{"compound": "(100)-oriented monoclinic Sr2Hf3O8 surface", "space_group": "C2/m", "system": "Sr termination above 4 O, from the bulk band edges", "method": "HSE", "CBM depth below vacuum [eV]": -1.6}
{"compound": "(001)-oriented triclinic Tl3SbS4 surface", "space_group": "P-1", "system": "Tl termination above S, from the bulk band edges", "method": "HSE", "CBM depth below vacuum [eV]": 3.2}
{"compound": "(110)-oriented orthorhombic Dy3GaS6 surface", "space_group": "Cmc2_1", "system": "S termination above Dy, S and S, from the bulk band edges", "method": "HSE", "remark": "4f levels left out", "CBM depth below vacuum [eV]": 3.4}
{"compound": "(101)-oriented tetragonal MgZrNi2Bi2 surface", "space_group": "I-42d", "system": "MgBi termination above Ni, from the bulk band edges", "method": "HSE", "CBM depth below vacuum [eV]": 3.6}
{"compound": "(102)-oriented orthorhombic BaUO4 surface", "space_group": "Pbcm", "system": "O termination above O and 2 O, from the bulk band edges", "method": "HSE", "CBM depth below vacuum [eV]": 3.0}
{"compound": "Tb3Si2S8I", "space_group": "C2/c", "system": "(20-1) surface, ending in S over S and S, from the bulk band edges", "method": "r²SCAN", "remark": "4f levels left out", "CBM depth below vacuum [eV]": 4.0}
{"compound": "(10-12)-oriented hexagonal Pb5(PO4)3Cl surface", "space_group": "P6_3/m", "system": "O (out of Pb2O) termination above O (out of Pb2O2), O, half a plane of Pb2P2O2, Pb2O (out of Pb2O2), 2 Pb (out of Pb2O) and O, from the bulk band edges", "method": "HSE", "CBM depth below vacuum [eV]": 2.5}
{"compound": "(010)-oriented orthorhombic perovskite KCdF3 surface", "system": "F termination above Cd, from the bulk band edges", "method": "r²SCAN", "CBM depth below vacuum [eV]": 2.8}